Li2GeMoSe6 (R-3); PBEsol; density of states within about 0.2 eV of the Fermi level: 0.518 states/eV per atom